Computed values

With DD-RSH-CAM, we obtain for Sn on P's site in zinc-blende InP [F-43m] (remark: a charge may not be stable; this method missed its lab check on levels) a zero phonon line (electron capture at charge 0) of 0.77 eV, a relaxation energy (electron capture at charge 0) of 0.23 eV, a mean phonon energy (electron capture at charge 0) of 25 meV, a lower bound on the Huang Rhys factor (electron capture at charge 0) of 9.3, a classical barrier to nonradiative capture (electron capture at charge 0) of 0.32 eV and an emission peak if radiative (electron capture at charge 0) of 0.54 eV.

With DD-RSH-CAM, we obtain for Sb on Se's site in cristobalite-like GeSe2 [I-42d] (remark: this method missed its lab check on levels) a zero phonon line (hole capture at charge -1) of 1.89 eV, a relaxation energy (hole capture at charge -1) of 0.23 eV, a mean phonon energy (hole capture at charge -1) of 26 meV, a lower bound on the Huang Rhys factor (hole capture at charge -1) of 9.0, a classical barrier to nonradiative capture (hole capture at charge -1) of 2.95 eV and an emission peak if radiative (hole capture at charge -1) of 1.66 eV.

Calculations on a C interstitial defect in GaN with DD-RSH-CAM (remark: a lower state may be missing; this method missed its lab check on levels) yield a zero phonon line (hole capture at charge +1) of 2.01 eV, a relaxation energy (hole capture at charge +1) of 1.14 eV, a mean phonon energy (hole capture at charge +1) of 124 meV and a classical barrier to nonradiative capture (hole capture at charge +1) of 0.17 eV.

With DD-RSH-CAM, we obtain for Cr incorporated on the Zn sublattice in ZnSe (remark: this method missed its lab check on levels) a zero phonon line (electron capture at charge +1) of 2.67 eV, a relaxation energy (electron capture at charge +1) of 0.43 eV, a mean phonon energy (electron capture at charge +1) of 25 meV, a lower bound on the Huang Rhys factor (electron capture at charge +1) of 17.1, a classical barrier to nonradiative capture (electron capture at charge +1) of 2.96 eV and an emission peak if radiative (electron capture at charge +1) of 2.24 eV.

Calculations on a Mg interstitial defect in zinc blende BN with DD-RSH-CAM (remark: a lower state may be missing; this method missed its lab check on levels) yield a zero phonon line (hole capture at charge +1) of 4.09 eV, a relaxation energy (hole capture at charge +1) of 1.32 eV, a mean phonon energy (hole capture at charge +1) of 89 meV, a lower bound on the Huang Rhys factor (hole capture at charge +1) of 14.8, a classical barrier to nonradiative capture (hole capture at charge +1) of 1.46 eV and an emission peak if radiative (hole capture at charge +1) of 2.78 eV.

Calculations on a Ni interstitial defect in polar orthorhombic ZrO2 with DD-RSH-CAM (remark: a lower state may be missing; this method missed its lab check on levels) yield a zero phonon line (hole capture at charge +1) of 4.73 eV, a relaxation energy (hole capture at charge +1) of 1.71 eV, a mean phonon energy (hole capture at charge +1) of 55 meV, a lower bound on the Huang Rhys factor (hole capture at charge +1) of 31.2, a classical barrier to nonradiative capture (hole capture at charge +1) of 1.34 eV and an emission peak if radiative (hole capture at charge +1) of 3.02 eV.

Calculations on a H interstitial defect in cuprite Cu2O with r²SCAN with HSE06 band edges yield a zero phonon line (electron capture at charge +1) of 1.15 eV, a relaxation energy (electron capture at charge +1) of 0.08 eV and an emission width at 300 K (electron capture at charge +1) of 0.15 eV.

Calculations on As incorporated on the Y sublattice in YAG (Al5Y3O12) [Ia-3d, no. 230] with r²SCAN with HSE06 band edges (remark: a charge may not be stable) yield a zero phonon line (electron capture at charge +1) of 4.59 eV, a relaxation energy (electron capture at charge +1) of 1.22 eV, a mean phonon energy (electron capture at charge +1) of 72 meV, a lower bound on the Huang Rhys factor (electron capture at charge +1) of 17.0, a classical barrier to nonradiative capture (electron capture at charge +1) of 2.34 eV and an emission width at 300 K (electron capture at charge +1) of 0.74 eV.

Calculations on a N interstitial defect in GeAsSe [Pnna, no. 52] with DD-RSH-CAM (remark: a lower state may be missing; this method missed its lab check on levels) yield a zero phonon line (hole capture at charge -1) of 1.66 eV, a relaxation energy (hole capture at charge -1) of 0.25 eV, a mean phonon energy (hole capture at charge -1) of 18 meV, a lower bound on the Huang Rhys factor (hole capture at charge -1) of 13.9, a classical barrier to nonradiative capture (hole capture at charge -1) of 1.94 eV and an emission peak if radiative (hole capture at charge -1) of 1.41 eV.

With HSE06, we obtain for interstitial N in α-AlF3 [R-3c] (remark: a lower state may be missing; this method missed its lab check on levels) a zero phonon line (hole capture at charge -1) of 7.01 eV, a relaxation energy (hole capture at charge -1) of 1.83 eV, a mean phonon energy (hole capture at charge -1) of 93 meV, a lower bound on the Huang Rhys factor (hole capture at charge -1) of 19.7, a classical barrier to nonradiative capture (hole capture at charge -1) of 3.66 eV and an emission peak if radiative (hole capture at charge -1) of 5.18 eV.

Calculations on Br incorporated on the C sublattice in 4H-SiC (lattice site of multiplicity 2 and Wyckoff letter b, bonded to 4 Si, bond lengths averaging 1.88 Å) with DD-RSH-CAM yield a zero phonon line (hole capture at charge +2) of 1.90 eV, a relaxation energy (hole capture at charge +2) of 0.41 eV, a mean phonon energy (hole capture at charge +2) of 73 meV, a lower bound on the Huang Rhys factor (hole capture at charge +2) of 5.6, a classical barrier to nonradiative capture (hole capture at charge +2) of 1.37 eV and an emission peak if radiative (hole capture at charge +2) of 1.49 eV.

Calculations on W incorporated on the In sublattice in bixbyite In2O3 (Wyckoff 24d, CN = 6 (O), d_avg = 2.19 Å) with r²SCAN with HSE06 band edges + a polaron self-interaction correction (remark: a lower state may be missing) yield a zero phonon line (hole capture at charge +2) of 2.01 eV, a relaxation energy (hole capture at charge +2) of 0.85 eV, a mean phonon energy (hole capture at charge +2) of 72 meV, a lower bound on the Huang Rhys factor (hole capture at charge +2) of 11.8, a classical barrier to nonradiative capture (hole capture at charge +2) of 0.39 eV and an emission width at 300 K (hole capture at charge +2) of 0.62 eV.

With r²SCAN+rVV10 with HSE06 band edges, we obtain for Ta incorporated on the Al sublattice in AlSb a zero phonon line (electron capture at charge +1) of 1.30 eV, a relaxation energy (electron capture at charge +1) of 0.09 eV and an emission width at 300 K (electron capture at charge +1) of 0.16 eV.

With r²SCAN with HSE06 band edges, we obtain for a Fe interstitial defect in GaAs (remark: a lower state may be missing) a zero phonon line (hole capture at charge 0) of 1.03 eV, a relaxation energy (hole capture at charge 0) of 0.17 eV, a mean phonon energy (hole capture at charge 0) of 23 meV, a lower bound on the Huang Rhys factor (hole capture at charge 0) of 7.3, a classical barrier to nonradiative capture (hole capture at charge 0) of 1.06 eV and an emission width at 300 K (hole capture at charge 0) of 0.23 eV.

With r²SCAN with HSE06 band edges, we obtain for H on Ge's site in zinc-blende GeSi [F-43m] a zero phonon line (electron capture at charge 0) of 0.63 eV, a relaxation energy (electron capture at charge 0) of 0.27 eV, a mean phonon energy (electron capture at charge 0) of 31 meV, a lower bound on the Huang Rhys factor (electron capture at charge 0) of 8.6, a classical barrier to nonradiative capture (electron capture at charge 0) of 0.13 eV and an emission width at 300 K (electron capture at charge 0) of 0.29 eV.

With DD-RSH-CAM, we obtain for C incorporated on the Si sublattice in alpha-Si3N4 (Wyckoff position 6c, coordinated by 4 N at an average distance of 1.74 Å) a zero phonon line (hole capture at charge -1) of 4.94 eV, a relaxation energy (hole capture at charge -1) of 1.21 eV, a mean phonon energy (hole capture at charge -1) of 86 meV, a lower bound on the Huang Rhys factor (hole capture at charge -1) of 14.0, a classical barrier to nonradiative capture (hole capture at charge -1) of 2.89 eV and an emission peak if radiative (hole capture at charge -1) of 3.74 eV.

Calculations on a W interstitial defect in GeSi3 [P-4m2, no. 115] (alloy with ordered site occupancies) with HSE06 (remark: a lower state may be missing; this method missed its lab check on levels) yield a zero phonon line (electron capture at charge +1) of 0.58 eV, a relaxation energy (electron capture at charge +1) of 0.06 eV, an emission peak if radiative (electron capture at charge +1) of 0.52 eV and an emission width at 300 K (electron capture at charge +1) of 0.13 eV.

With DD-RSH-CAM, we obtain for interstitial N in CuAu-ordered GaAlAs2 [P-4m2] (an ordered alloy) (remark: a lower state may be missing; this method missed its lab check on levels) a zero phonon line (hole capture at charge -1) of 1.03 eV, a relaxation energy (hole capture at charge -1) of 0.48 eV, a mean phonon energy (hole capture at charge -1) of 36 meV, a lower bound on the Huang Rhys factor (hole capture at charge -1) of 13.3, a classical barrier to nonradiative capture (hole capture at charge -1) of 0.16 eV and an emission peak if radiative (hole capture at charge -1) of 0.55 eV.

With r²SCAN with HSE06 band edges, we obtain for vanadium incorporated on the Sn sublattice in rutile SnO2 [P4_2/mnm, no. 136] (remark: this method missed its lab check on levels) a zero phonon line (hole capture at charge 0) of 1.68 eV, a relaxation energy (hole capture at charge 0) of 0.69 eV, a mean phonon energy (hole capture at charge 0) of 71 meV, a lower bound on the Huang Rhys factor (hole capture at charge 0) of 9.7, a classical barrier to nonradiative capture (hole capture at charge 0) of 0.35 eV and an emission width at 300 K (hole capture at charge 0) of 0.56 eV.

With r²SCAN+rVV10 with HSE06 band edges, we obtain for Ti incorporated on the Cd sublattice in wurtzite CdS (remark: this method missed its lab check on levels) a zero phonon line (hole capture at charge +1) of 1.12 eV, a relaxation energy (hole capture at charge +1) of 0.39 eV, a mean phonon energy (hole capture at charge +1) of 37 meV, a lower bound on the Huang Rhys factor (hole capture at charge +1) of 10.5, a classical barrier to nonradiative capture (hole capture at charge +1) of 0.34 eV and an emission width at 300 K (hole capture at charge +1) of 0.36 eV.

With r²SCAN with HSE06 band edges, we obtain for Ge incorporated on the Si sublattice in hafnon (HfSiO4) a zero phonon line (hole capture at charge -2) of 5.63 eV, a relaxation energy (hole capture at charge -2) of 1.55 eV, a mean phonon energy (hole capture at charge -2) of 65 meV, a lower bound on the Huang Rhys factor (hole capture at charge -2) of 24.0, a classical barrier to nonradiative capture (hole capture at charge -2) of 2.67 eV and an emission width at 300 K (hole capture at charge -2) of 0.81 eV.

With DD-RSH-CAM, we obtain for Cd incorporated on the Si sublattice in Si2ON2 [Cmc2_1, no. 36] a zero phonon line (electron capture at charge -1) of 5.03 eV, a relaxation energy (electron capture at charge -1) of 1.18 eV, a mean phonon energy (electron capture at charge -1) of 97 meV, a lower bound on the Huang Rhys factor (electron capture at charge -1) of 12.2, a classical barrier to nonradiative capture (electron capture at charge -1) of 3.14 eV and an emission peak if radiative (electron capture at charge -1) of 3.85 eV.

With r²SCAN with HSE06 band edges, we obtain for P incorporated on the O sublattice in MgO (remark: this method missed its lab check on levels) a zero phonon line (hole capture at charge -1) of 3.34 eV, a relaxation energy (hole capture at charge -1) of 0.98 eV, a mean phonon energy (hole capture at charge -1) of 70 meV, a lower bound on the Huang Rhys factor (hole capture at charge -1) of 13.9, a classical barrier to nonradiative capture (hole capture at charge -1) of 1.42 eV and an emission width at 300 K (hole capture at charge -1) of 0.66 eV.

With HSE06, we obtain for a Ru interstitial defect in InN (remark: an unsure finite-size correction; a lower state may be missing; this method missed its lab check on levels) a zero phonon line (hole capture at charge +2) of 0.36 eV, a relaxation energy (hole capture at charge +2) of 0.66 eV, a mean phonon energy (hole capture at charge +2) of 37 meV and a classical barrier to nonradiative capture (hole capture at charge +2) of 0.03 eV.

With HSE06, we obtain for Sn on P's site in zinc-blende GaP [F-43m] (remark: not checked against measurements) a zero phonon line (electron capture at charge 0) of 1.56 eV, a relaxation energy (electron capture at charge 0) of 0.28 eV, a mean phonon energy (electron capture at charge 0) of 32 meV, a lower bound on the Huang Rhys factor (electron capture at charge 0) of 8.6, a classical barrier to nonradiative capture (electron capture at charge 0) of 1.47 eV and an emission peak if radiative (electron capture at charge 0) of 1.28 eV.

With DD-RSH-CAM, we obtain for a C interstitial defect in wurtzite CdSe [P6_3mc, no. 186] (remark: a lower state may be missing; this method missed its lab check on levels) a zero phonon line (hole capture at charge 0) of 1.30 eV, a relaxation energy (hole capture at charge 0) of 0.54 eV, a mean phonon energy (hole capture at charge 0) of 49 meV, a classical barrier to nonradiative capture (hole capture at charge 0) of 0.27 eV, an emission peak if radiative (hole capture at charge 0) of 0.76 eV and an emission width at 300 K (hole capture at charge 0) of 0.45 eV.

With r²SCAN with HSE06 band edges, we obtain for Sn on Li's site in ferroelectric LiTaO3 [R3c] a zero phonon line (hole capture at charge +1) of 3.65 eV, a relaxation energy (hole capture at charge +1) of 1.27 eV, a mean phonon energy (hole capture at charge +1) of 55 meV, a lower bound on the Huang Rhys factor (hole capture at charge +1) of 23.1, a classical barrier to nonradiative capture (hole capture at charge +1) of 1.12 eV and an emission width at 300 K (hole capture at charge +1) of 0.70 eV.

Calculations on Cu on Mo's site in 3R-MoS2 [R3m] with r²SCAN+rVV10 with HSE06 band edges (remark: this method missed its lab check on levels) yield a zero phonon line (electron capture at charge 0) of 0.96 eV, a relaxation energy (electron capture at charge 0) of 0.03 eV and an emission width at 300 K (electron capture at charge 0) of 0.09 eV.

Calculations on Ba incorporated on the Al sublattice in α-Al2O3 [R-3c, no. 167] with DD-RSH-CAM (remark: a lower state may be missing; this method missed its lab check on levels) yield a zero phonon line (electron capture at charge 0) of 7.07 eV, a relaxation energy (electron capture at charge 0) of 1.41 eV, a mean phonon energy (electron capture at charge 0) of 90 meV, a lower bound on the Huang Rhys factor (electron capture at charge 0) of 15.7, a classical barrier to nonradiative capture (electron capture at charge 0) of 5.65 eV and an emission peak if radiative (electron capture at charge 0) of 5.65 eV.

Calculations on Cr incorporated on the W sublattice in 2H-WSe2 with DD-RSH-CAM (remark: this method missed its lab check on levels) yield a zero phonon line (hole capture at charge -1) of 0.87 eV, a relaxation energy (hole capture at charge -1) of 0.09 eV, a mean phonon energy (hole capture at charge -1) of 19 meV, a lower bound on the Huang Rhys factor (hole capture at charge -1) of 4.9, a classical barrier to nonradiative capture (hole capture at charge -1) of 1.71 eV and an emission peak if radiative (hole capture at charge -1) of 0.78 eV.

Calculations on a P interstitial defect in quartz (SiO2) [P3_221, no. 154] with DD-RSH-CAM (remark: a lower state may be missing; this method missed its lab check on levels) yield a zero phonon line (hole capture at charge 0) of 5.58 eV, a relaxation energy (hole capture at charge 0) of 2.02 eV, a mean phonon energy (hole capture at charge 0) of 69 meV, a classical barrier to nonradiative capture (hole capture at charge 0) of 1.56 eV, an emission peak if radiative (hole capture at charge 0) of 3.56 eV and an emission width at 300 K (hole capture at charge 0) of 0.94 eV.

Calculations on B incorporated on the Se sublattice in 2H-MoSe2 with r²SCAN+rVV10 with HSE06 band edges yield a zero phonon line (electron capture at charge 0) of 1.10 eV, a relaxation energy (electron capture at charge 0) of 0.09 eV, a mean phonon energy (electron capture at charge 0) of 49 meV, a lower bound on the Huang Rhys factor (electron capture at charge 0) of 1.9, a classical barrier to nonradiative capture (electron capture at charge 0) of 2.66 eV and an emission width at 300 K (electron capture at charge 0) of 0.19 eV.